Computed values

crystal & space group & system & theory & remark & result \\
\hline
tetragonal V2Mg2BaO8 & I4_1/acd & for T = 600 K & r²SCAN & - & frequency below which phonons contribute 50% of κ_L in 100 nm grains 63 cm-1; frequency below which phonons contribute 90% of κ_L in 100 nm grains 311 cm-1 \\
NdHo3S6 & P21/m & - & r²SCAN & - & F_vib including zero-point energy at 50 K 34 meV/atom; F_vib including zero-point energy at 100 K 30 meV/atom; F_vib including zero-point energy at 200 K 12 meV/atom; F_vib including zero-point energy at 298 K -16 meV/atom; F_vib including zero-point energy at 600 K -145 meV/atom; F_vib including zero-point energy at 1000 K -376 meV/atom \\
gamma′-GaSe & R-3m & for T = 300 K & r²SCAN+rVV10 & - & upper cut-off frequency enclosing 50% of the integrated spectral thermal conductivity κ(ω) 52 cm-1; upper cut-off frequency enclosing 90% of the integrated spectral thermal conductivity κ(ω) 105 cm-1 \\
rhombohedral La2SeF4 & R-3m & - & r²SCAN & without LO-TO splitting & highest optical phonon frequency at Γ 356 cm-1 \\
triclinic CuSb2F12 & P-1 & - & r²SCAN+rVV10 & - & average Cu vibrational frequency ω_av 208 cm-1; average Sb vibrational frequency ω_av 242 cm-1; average F vibrational frequency ω_av 327 cm-1 \\
Ca2NiMnO6 & P312 & at 300 K & r²SCAN+U & - & median free path of the heat carriers 49 nm; median v_g of heat-carrying phonons 4.8 km s⁻¹; median relaxation time of heat-carrying phonons 7.9 ps \\
half-Heusler IrZrSb & - & - & r²SCAN & - & F_vib including zero-point energy at 50 K 29 meV/atom; F_vib including zero-point energy at 100 K 26 meV/atom; F_vib including zero-point energy at 200 K 7 meV/atom; F_vib including zero-point energy at 298 K -23 meV/atom; F_vib including zero-point energy at 600 K -158 meV/atom; F_vib including zero-point energy at 1000 K -397 meV/atom \\
monoclinic ZrCa2Si4O12 & P2_1/m & for T = 300 K & r²SCAN & - & lattice thermal conductivity 1.9 W/(m K); lattice contribution to thermal conductivity in the isotopically pure limit 1.9 W/(m K); κ_lat (grain size 100 nm) 1.7 W/(m K); phonon thermal diffusivity D_ph 0.93 mm²/s; volumetric specific heat at constant volume 2.07 MJ/(m³ K); specific-heat-weighted anharmonic phonon linewidth in percent of frequency 4.6 \\
orthorhombic HgAg2GeO4 & Fmm2 & - & r²SCAN & - & density of states at the Fermi level with spin-orbit coupling 0.04 per eV per atom \\
orthorhombic CoLaB3O7 & Cmme & for T = 600 K & r²SCAN+U & - & size of cubic forces relative to harmonic forces in per cent for classical thermal motion 16; Γ_4ph as a percentage of Γ_total for heat-carrying phonons 11; percentage contribution of tunneling to thermal conductivity 18 \\
Ca2AlCrO5 & Ima2 & - & r²SCAN+U and HSE06 & - & longitudinal piezoelectric e constant maximised over direction 0.52 C/m2; effective d_33 along the optimum direction 2.7 pC/N; max. shear d coefficient 5.3 pC/N; unsigned hydrostatic piezo coefficient d_h 2.1 pC/N; piezoelectric voltage constant g_33 maximized over crystal orientation 28.0 mV m/N; (k_t²)_max 1.2 % \\
HfVBr6 & P-31m & at 600 K & r²SCAN+U+rVV10 & - & size of cubic forces relative to harmonic forces in per cent for classical thermal motion 28; Γ_4ph as a percentage of Γ_total for heat-carrying phonons 36; percentage contribution of tunneling to thermal conductivity 8 \\
tetragonal NbNiO4 & I4_1md & - & r²SCAN+U & without LO-TO splitting & highest optical phonon frequency at Γ 814 cm-1 \\
K2CuNbS4 & Fddd & - & r²SCAN+rVV10 & - & root-mean-square displacement of K along one axis at 0 K 0.070 Å; root-mean-square displacement of Cu along one axis at 0 K 0.054 Å; root-mean-square displacement of Nb along one axis at 0 K 0.040 Å; root-mean-square displacement of S along one axis at 0 K 0.060 Å \\
rhombohedral ordered MgTe0.75Se0.25 & R3m & - & r²SCAN+rVV10 & - & heat of formation -1.11 eV/atom \\
tetragonal ZnAg2SiTe4 & I-42m & for T = 300 K & r²SCAN+rVV10 & - & single-grain lattice thermal conductivity κ_l (a axis, 100 nm grain) 1.1 W/(m K); lattice contribution to the thermal conductivity along b within one grain of size 100 nm 1.1 W/(m K); κ_L ∥ c (within one 100 nm grain) 0.61 W/(m K) \\